OFR2 run on cadmium zinc telluride Cd2ZnTe3 (P3m1) finished: volume = 32.1 Å³ per atom
GGA-PBEsol run on indium aluminum nitride In2AlN3 (P-3m1), at 6 GPa finished: volume = 10.8 Å³ per atom
evGW@r²SCAN run on ZrMo2O8 (C2/c), +2% uniaxial strain along [100] finished: calculated smallest direct gap = 5.300 eV
r²SCAN run on AlScCO (P6_3mc) finished: formation energy = -1.97 eV per atom
HSEsol+SOC run on Mg2SiTe3Se (Cm) (remark: doubtful: it includes the strain energy of another functional's geometry) finished: energy of mixing from Mg2SiSe4 and Mg2SiTe4 in the I-42m structure = 7.193 meV/atom
r²SCAN run on double perovskite TaLa2LiO6 finished: lowest optical phonon at the zone centre (negative if imaginary) = 64.30 cm⁻¹, mean electronic relative permittivity = 4.415, long-wavelength refractive index (mean over directions) = 2.101
GGA-PBEsol run on RaP2O6 (P-31m) finished: bulk modulus = 142 GPa
r²SCAN run on In6AlP7 (I-4m2) finished: hole mass (harmonic mean over directions) = 0.211 m_e
GGA-PBEsol run on Cr3Si (trichromium silicide) (Fm-3m), -1.6% uniaxial strain along [001] (remark: without LO-TO splitting) finished: highest zone-center phonon = 392 cm⁻¹
r²SCAN run on rubidium magnesium thallium fluoride RbMgTlF4 (I4mm), on the lattice of KMgTlF4 finished: static dielectric constant = 11.4
GGA-PBEsol run on DyNi4Sn intermetallic (Cmmm) finished: density = 9.681 g/cm³, mean distance to the nearest neighbour = 2.507 Å, lattice constant a = 4.969 Å, lattice constant b = 8.791 Å, lattice constant c = 4.052 Å, mean distance from the Dy site to its 18 nearest neighbours = 3.119 Å
MACE-MPA-0 (machine-learned potential) run on L10 FeNi (remark: without LO-TO splitting) finished: highest zone-center phonon = 251 cm⁻¹
LDA run on Sb4AsPS4 (Cm) (remark: doubtful: it includes the strain energy of another functional's geometry) finished: energy of mixing from Sb2AsS2 and Sb2PS2 in the C2/m structure = 3.996 meV/atom
optB86b-vdW run on cesium silver hydride Cs2Ag3H5 (C2/m) finished: hole mass (harmonic mean over directions) = 1.237 m_e
HSE run on La3As2Bi (P-3m1) finished: calculated band gap = 0.00 eV
PET-MAD-S 1.6 (machine-learned potential) run on ordered Si1.5Ge0.5C (Cm) finished: volume = 14.0 Å³ per atom
HSE06+D3(BJ) run on C6H4ClNO2 (P1), at 1 GPa finished: lowest optical phonon at the zone centre (negative if imaginary) = 69.13 cm⁻¹
r²SCAN run on In4S4TeSe (Imm2), +3% shear strain between [010] and [001] finished: energy relative to the unstrained cell = 1.230 meV/atom, shear stress = 0.414 GPa
r²SCAN run on MoVSe3Te (P3m1), on the lattice of TaMoSe3Te finished: density of states within about 0.2 eV of the Fermi level = 0.140 states/eV per atom, spin polarisation near the Fermi level = 56.81 %, largest spin moment on one atom = 1.194 μB
r²SCAN run on Al3GaAs3Sb (Cm), -1.5% biaxial strain in the (100) plane, other dimensions held finished: lowest optical phonon at the zone centre (negative if imaginary) = 58.95 cm⁻¹
r²SCAN+SOC run on PdCu4 intermetallic (I4/m), +2.25% uniaxial strain along [001] finished: density of states within about 0.2 eV of the Fermi level = 0.309 states/eV per atom, energy relative to the unstrained cell = 1.535 meV/atom, uniaxial stress, positive in tension = 1.860 GPa
HSE run on Al3P2As (I-4m2) finished: transverse speed of sound in a polycrystal = 4.160 km/s, elastic Debye temperature = 497.2 K
r²SCAN+D3(BJ) run on yttrium scandium oxide Y3ScO6 (R-3) finished: formation energy = -3.93 eV per atom
HSE run on MgRbAsBr6 (P312) finished: volume = 35.8 Å³ per atom